[HSE06-D3(BJ)//r2SCAN+rVV10] fluorinated (0001)-oriented alpha-phase Al₂O₃, fluorine areal density 10.2×10¹⁴ cm⁻², reaction Al(OCH3)2* + F* + CH3OH(g) → Al(OCH3)3* + HF(g) at a top Al atom (originally bonded to 3 F and 3 O), rebuilt surface, 1.37 nm² simulation cell (remark: not checked against measurements; the starting site has a lower form; the surface has many rebuilt forms, and lower ones may exist): reaction energy of ligand uptake = 0.03 eV